MgHg2S3 in Cmc21, no. 36, (100) surface, film thickness 12.3 Å by HSE06 → specific surface energy 0.19 J m⁻²
Hf3RhCo2 in P4/mmm, no. 123, (110) surface, film thickness 8.9 Å by HSE06 (remark: doubtful: it includes the strain energy of another functional's geometry) → specific surface energy 2.09 J m⁻²
In8Te4Se3S in P3m1, no. 156, neutral Te on the Se site (Te_Se) (site 2 of 3), 48-atom cell, μ_i = μ_i(pure element) by PBEsol+D3(BJ) (remark: doubtful: it includes the strain energy of another functional's geometry) → E_f 0.21 eV
Sn3Se4 in C2/m, no. 12, (001) surface, film thickness 18.6 Å by MACE-MPA-0 (machine-learned potential) → specific surface energy 0.32 J m⁻²
PtPd3Bi8 in R-3, no. 148, Ge substitutional on Bi (Ge_Bi) (next to 1 Bi and 3 Pd), 1 out of 16 by r²SCAN → density of states within about 0.4 eV of the Fermi energy 0.439 states/eV per atom
ZnO in Pnma, (100) surface, 14.2 Å film by HSE06 → mean distance to the closest neighbouring atom 1.920 Å, separation of the film's two opposite outermost atomic planes 12.15 Å, shortest interatomic distance 1.847 Å
BaSrCaPbSe4 in P2/m, no. 10 by PBEsol → G_H 26.99 GPa, Hill-averaged Young's modulus 68.04 GPa, enthalpy of mixing ΔH_mix from the P2/m end members Sr2CaPbSe4 and Ba2CaPbSe4 13.52 meV/atom, Poisson's ratio from the Hill-averaged bulk and shear moduli 0.261, longitudinal wave speed c_L in a polycrystal 3.899 km s⁻¹, polycrystalline transverse sound velocity 2.219 km s⁻¹
W2TiMoS8 in P3m1, no. 156, vanadium substitutional on Mo, 1 out of 4 by HSE12s → density of states within about 0.4 eV of the Fermi energy 0.120 states/eV per atom